## Ta3NbC3 [R3m]
PET-OMat-S (machine-learned potential) results
C44: 66.12 GPa
VRH Poisson's ratio: 0.323

## ordered FeSe₀.₅Te₀.₅ [P6̄m2], (112̄0) surface, 8.0 Å thin film
WC results
remark: doubtful: it includes the strain energy of another functional's geometry
surface energy per unit area: 0.96 J m-2

## MoS₃TeW [P3m1], neutral molybdenum-on-tungsten antisite defect (Mo_W), 24-atom simulation cell
PBE+D3(BJ) results
average outward movement of the atoms coordinating the defect site: -0.004 Å
maximum host-atom displacement Δr_max: 0.010 Å

## NbNO [I41md], (110) surface, 5.6 Å film
HSE06@PBE results
ionisation energy: 7.17 eV

## ilmenite magnesium metastannate, (0001) surface, 19.0 Å thin film
HSE06@PBE results
electron affinity (EA): 3.11 eV

## ordered W₀.₅Mo₀.₅Se₂ [Pm], two-dimensional structure, layer count 1
LDA results
electron affinity (EA): 3.97 eV

## ordered AlAs₀.₇₅P₀.₂₅ [P4̄3m]
LAK results
heat of formation: -0.62 eV atom⁻¹

## SiGe3C4 [P-43m], Sb substituting for Si, 1 in 4
HSE06 results
remark: doubtful
net spin magnetic moment per cell: 0.250 μ_B
maximum spin magnetic moment on a single atom: 0.019 μ_B

## ordered PbS₀.₅Se₀.₅ [R3̄m]
PBE results
unit cell dimension a: 4.322 Å
lattice parameter c: 21.18 Å
ρ: 7.642 g cm⁻³
average nearest-neighbor distance: 3.037 Å
shortest interatomic contact: 3.018 Å

## Co₂Pd [P3̄m1], (112̄0) surface, 3.9 Å thin film
PBE results
average nearest-neighbor distance: 2.404 Å
slab thickness d between the centres of the outermost atoms: 2.771 Å
shortest interatomic contact: 2.244 Å

## CdMg₃SeTe₃ [Pmm2]
LDA results
mean atomic volume: 31.3 Å3/atom

## Cd₂MgO₆Zn₃ [Cm]
PBE+D3 results
theoretical VBM–CBM gap: 0.57 eV

## C₃NTa₂W₂ [Fmm2]
PET-MAD-S 1.6 (machine-learned potential) results
bulk modulus K: 281 GPa

## Cd₅SSe₅Zn [Pm], neutral selenium vacancy defect (Vac_Se) (site 4 of 5), 24 atoms per supercell, pure elements as reference
PBE results
formation enthalpy: 2.67 eV

## Co6Pd [C2/m]
MEAM (force field) results
bulk modulus K: 227 GPa

## LaIrSi3 [I4mm], neutral La interstitial, 25-atom cell, from the pure elements
PBEsol results
formation enthalpy: 5.98 eV